First-principles data

trigonal AlAg [P-3m1] (2 + 2 superlattice) was studied in DFT-LDA, where its bulk modulus equals 108 GPa. Within hybrid DFT (HSE06), rhombohedral Hf2CSe [R3m] is found to have a computed band gap of 0.00 eV.